4H-SiC (P63mc), Cl on C's site next to Si on C's site, 4H polytype, charge +1, on the C site with 4 Si at 1.88 to 1.90 Å and the C site with 4 Si at 1.89 Å, atom: C with 4 Si at 1.82 to 1.91 Å, 3.1 Å from the defect / PBEsol ΔSCF on r²SCAN geometries (remark: such values missed their lab check) / core-level C 1s binding-energy shift (relative to the same site in the perfect crystal): 0.70 eV / core-level C 1s binding-energy shift (relative to the mean over C's sites in the perfect crystal): 0.68 eV
bare β-Si3N4 (0001) surface, C atom (bonded to H, O and 2 C) of intact adsorbed AlMe2(OiPr), coverage 0.67 per nm² / r²SCAN ΔSCF on r²SCAN+rVV10 geometries (remark: not checked against measurements; the surface is metastable, as it has a lower form; at best metastable, as a reacted form is lower) / core-level C 1s binding-energy shift (relative to C bonded to H, O and 2 C in gaseous AlMe2(OiPr)): 0.89 eV / initial-state part of the C 1s shift (relative to C bonded to H, O and 2 C in gaseous AlMe2(OiPr)): 1.99 eV / final-state (screening) part of the C 1s shift (relative to C bonded to H, O and 2 C in gaseous AlMe2(OiPr)): -1.10 eV
α-cristobalite SiO2(101) with 4.9 Q³ silanols/nm², C atom (in a molecule with no bond to the surface; bonded to N and 3 C) of intact adsorbed tBuNHNH2, coverage 0.61 per nm² / PBEsol ΔSCF on r²SCAN+rVV10 geometries (remark: not checked against measurements) / core-level C 1s binding-energy shift (relative to C bonded to N and 3 C in gaseous tBuNHNH2): 0.80 eV
clean α-Al2O3(0001) surface, C atom (in C2H7OSi; bonded to 3 H and Si; one of 2 alike) of reacted SiMe3(OH) (split into C2H7OSi (on Al and O) and CH3 (on Al)), coverage 0.73 per nm² / r²SCAN ΔSCF on r²SCAN+rVV10 geometries (remark: not checked against measurements; other products may be lower) / core-level C 1s binding-energy shift (relative to C bonded to 3 H and Si in gaseous SiMe3(OH)): -0.37 eV
monoclinic HfO2 (-111) surface after fluorination (18.3 × 10¹⁴ F atoms/cm²), C atom (bonded to O and Co; C-O 1.14 Å, C-Co 1.80 Å; one of 5 alike) of intact adsorbed dicobalt hexacarbonyl tert-butylacetylene, coverage 0.76 per nm² / r²SCAN ΔSCF on r²SCAN+rVV10 geometries (remark: not checked against measurements; the surface is metastable, as it has a lower form; a bond of the surface opens; less sure, as electrons probably drifted into a level that the hole pulls down) / core-level C 1s binding-energy shift (relative to C bonded to O and Co in gaseous CCTBA, a mean over 5 such atoms): -0.04 eV / final-state (screening) part of the C 1s shift (relative to C bonded to O and Co in gaseous CCTBA, a mean over 5 such atoms): -0.74 eV
bare TiO2 anatase (101) surface, C atom (bonded to H and 2 C, and to Ti of the surface) of intact adsorbed pyrrole, coverage 0.86 per nm² / r²SCAN ΔSCF on r²SCAN+rVV10 geometries (remark: not checked against measurements) / core-level C 1s binding-energy shift (relative to C bonded to H and 2 C in gaseous pyrrole): -0.35 eV / initial-state part of the C 1s shift (relative to C bonded to H and 2 C in gaseous pyrrole): 1.06 eV / final-state (screening) part of the C 1s shift (relative to C bonded to H and 2 C in gaseous pyrrole): -1.41 eV
bare Ge(100) p(2×2) surface with tilted dimers, C atom (bonded to O and 2 C, and to Ge of the surface) of intact adsorbed hexafluoroacetylacetone (enol), coverage 0.78 per nm² / r²SCAN ΔSCF on r²SCAN+rVV10 geometries (remark: not checked against measurements) / core-level C 1s binding-energy shift (relative to C bonded to O and 2 C in gaseous Hhfac, 1.31, 1.36 and 1.52 Å from its heavy neighbours): -3.48 eV / initial-state part of the C 1s shift (relative to C bonded to O and 2 C in gaseous Hhfac, 1.31, 1.36 and 1.52 Å from its heavy neighbours): -1.19 eV / final-state (screening) part of the C 1s shift (relative to C bonded to O and 2 C in gaseous Hhfac, 1.31, 1.36 and 1.52 Å from its heavy neighbours): -2.29 eV
ZrO2(001) (monoclinic, hydroxylated, bridging OH at 7.5 nm⁻²), C atom (in C6H16HfN2; bonded to 3 H and C; C-C 1.52 Å) of the adsorbed product of the step O-H* + O-Hf(NEtMe)3* → (O)2Hf(NEtMe)2* + HNEtMe (earlier: Hf(NEtMe)4 binds at O-H and loses NEtMe as HNEtMe), coverage 0.93 per nm² / PBEsol ΔSCF on r²SCAN+rVV10 geometries (remark: not checked against measurements; the product may have lower forms) / core-level C 1s binding-energy shift (relative to C bonded to 3 H and C in gaseous Hf(NEtMe)4): -0.04 eV
Si0.5Ge0.5(100)-p(2×2) (clean, asymmetric-dimer model), C atom (bonded to H and 2 C) of intact adsorbed acetylacetone (enol), coverage 0.82 per nm² / HSE06 ΔSCF on r²SCAN+rVV10 geometries (remark: not checked against measurements; one random arrangement of the alloy) / core-level C 1s binding-energy shift (relative to C bonded to H and 2 C in gaseous Hacac): -1.22 eV
clean Mo(110), C atom (bonded to 3 H and Al) of intact adsorbed AlMeCl2, coverage 0.89 per nm² / RPBE ΔSCF on r²SCAN+rVV10 geometries (remark: not checked against measurements; at best metastable, as a reacted form is lower; a charge-transfer final state, so the main line may lie higher) / core-level C 1s binding-energy shift (relative to C bonded to 3 H and Al in gaseous AlMeCl2, after adding the adsorbate-free surface's work function): -2.47 eV
SiO2 on 4H-SiC(11-20), C atom (bonded to 4 Si at 1.85 to 1.94 Å; 3.1 Å from the defect's centre; 3.8 Å into the 4H-SiC from the interface) at a C vacancy (charge +2; 6.9 Å into the 4H-SiC from the interface) in a stack / PBEsol ΔSCF on HSE06 geometries (remark: atoms' shifts narrowly missed their lab check; one small model of the interface) / core-level C 1s binding-energy shift (relative to the same atom without the defect): 0.84 eV / initial-state part of the C 1s shift (relative to the same atom without the defect): 1.03 eV / final-state (screening) part of the C 1s shift (relative to the same atom without the defect): -0.19 eV
clean TiN(100) slab, C atom (bonded to 3 H and Zn; one of 2 alike) of intact adsorbed ZnMe2, coverage 0.86 per nm² / RPBE ΔSCF on r²SCAN+rVV10 geometries (remark: not checked against measurements; the hole is probably overscreened in this small cell) / core-level C 1s binding-energy shift (relative to C bonded to 3 H and Zn in gaseous ZnMe2, after adding the adsorbate-free surface's work function): -2.48 eV
Si(111), with one Cl on each top Si atom, C atom (in C4H10AlO; bonded to 3 H and Al) of reacted AlMe2(OiPr) (split into C4H10AlClO (with Cl from the slab, with no bond to the surface) and CH3 (on Si)), coverage 0.87 per nm² / r²SCAN ΔSCF on r²SCAN+rVV10 geometries (remark: not checked against measurements; other products may be lower) / core-level C 1s binding-energy shift (relative to C bonded to 3 H and Al in gaseous AlMe2(OiPr)): -0.67 eV / initial-state part of the C 1s shift (relative to C bonded to 3 H and Al in gaseous AlMe2(OiPr)): 0.48 eV / final-state (screening) part of the C 1s shift (relative to C bonded to 3 H and Al in gaseous AlMe2(OiPr)): -1.15 eV
Ru(0001), with a full layer of H in fcc hollows, C atom (in C16H41HfN4, which has no bond to the surface; bonded to 2 H, N and C; C-N 1.46 Å, C-C 1.53 Å; one of 5 alike) of reacted Hf(NEt2)4 (turned into C16H41HfN4 (with H from the slab, with no bond to the surface)), coverage 0.63 per nm² / r²SCAN ΔSCF on r²SCAN+rVV10 geometries (remark: not checked against measurements; other products may be lower; the hole is probably overscreened in this small cell; a charge-transfer final state, so the main line may lie higher) / core-level C 1s binding-energy shift (relative to C bonded to 2 H, N and C in gaseous Hf(NEt2)4, a mean over 8 such atoms, after adding the adsorbate-free surface's work function): 1.00 eV / final-state (screening) part of the C 1s shift (relative to C bonded to 2 H, N and C in gaseous Hf(NEt2)4, a mean over 8 such atoms, after adding the adsorbate-free surface's work function): -0.81 eV